La<sub>2</sub>HfO<sub>4</sub> (Fd-3m) by r²SCAN -> D<sub>calc</sub> 7.25 g/cc, energy above the lowest-energy combination of other phases 259 meV atom⁻¹, atomization energy per atom 6.88 eV/atom, Fermi-level density of states 0.37 per eV per atom
LaNiB (P2<sub>1</sub>/c) by r²SCAN -> D<sub>calc</sub> 6.94 g/cc, energy above the lowest-energy combination of other phases 27 meV atom⁻¹, atomization energy per atom 5.33 eV/atom, Fermi-level density of states 0.23 per eV per atom
PtRh<sub>2</sub>Se<sub>5</sub> (P2<sub>1</sub>/c) by r²SCAN+rVV10 -> D<sub>calc</sub> 8.67 g/cc, energy above the lowest-energy combination of other phases 106 meV atom⁻¹, atomization energy per atom 4.30 eV/atom, Fermi-level density of states 0.34 per eV per atom
PtSi<sub>3</sub> (I4mm) by r²SCAN -> D<sub>calc</sub> 5.97 g/cc, energy above the lowest-energy combination of other phases 322 meV atom⁻¹, atomization energy per atom 4.94 eV/atom, Fermi-level density of states 0.31 per eV per atom